Simulation summary

Within PBEsol, RuAl (CsCl structure) Σ3 (111)[1-10] STGB containing Co substituted for Al (3.24 solute atoms per nm²) (remark: the functionals differ on the solute's moment) is found to have a magnetic moment of the Co solute of 1.43 μ_B.